Simulation summary

r2SCAN + transition-state theory with r2SCAN vibrations run on Ni2Si in No. 62, Ni_i defect (remark: this method missed its lab check on diffusion in compounds) finished: log10 Dd ∥ c (defect diffusivity in cm²/s, T = 300 °C) = -4.4